Simulation summary

According to Boltzmann equation in r2SCAN, monoclinic Sc2S3 (scandium(III) sulfide) (C2/m, monoclinic) (temperature: 300) has an orientation-averaged phonon thermal conductivity at room temperature from r²SCAN Boltzmann transport calculations of 4.64 W/m·K, a minimum over directions of the r2SCAN lattice thermal conductivity (LTC) at room temperature of 2.24 W/m·K, a lattice thermal conductivity anisotropy κ_max/κ_min at room temperature (r2SCAN) of 3.3, a mean fractional phonon linewidth ⟨Γ/ω⟩ at room temperature from r²SCAN of 1.6 % and a wave-like tunneling fraction of the lattice thermal conductivity at room temperature from the Boltzmann transport equation with r2SCAN of 5.18 %. At the Boltzmann equation in r2SCAN level, rhombohedral AgMgTe3Y (R3m, rhombohedral) (temperature: 300) shows an orientation-averaged phonon thermal conductivity at room temperature from r²SCAN Boltzmann transport calculations of 1.33 W/m·K, a lowest principal lattice thermal conductivity at room temperature from the phonon Boltzmann equation with r2SCAN force constants of 0.97 W/m·K, a ratio of largest to smallest principal lattice thermal conductivity at room temperature from the phonon Boltzmann equation at the r²SCAN level of 1.56, an average relative linewidth ⟨Γ/ω⟩ at room temperature from the r2SCAN phonon Boltzmann equation of 6.51 % and a wave-like tunneling fraction of the lattice thermal conductivity at room temperature from the Boltzmann transport equation with r2SCAN of 8.54 %.